Calculated properties

A Ga atom (bonded to 4 O; to 5 O without the defect; 3.81 Å from the defect) at an O vacancy holding one H (charge -1; as H on metal; the missing O was bonded to 1 In and 2 Ga; nearest metals Ga at 1.6 Å, In at 2.3 Å, Ga at 2.6 Å, Zn at 3.5 Å and Ga at 3.5 Å) in low-density a-InGaZnO4 (ρ = 5.53 g/cm³) was studied in r²SCAN (remark: not checked against measurements; a learned potential made the glass; metals trap two of the electrons, and in HSE06 such forms are almost never as stable as charge +1; includes a lasting rearrangement of the glass; without the cell's charged background, about 0.2 eV higher per unit of positive charge; with the core hole its sign may differ), where its initial-state gallium 1s core-electron binding energy minus its mean value in the film without defects equals 0.00 eV and its initial-state Ga 1s core-level binding energy shift relative to the same atom in the defect-free structure equals -0.43 eV.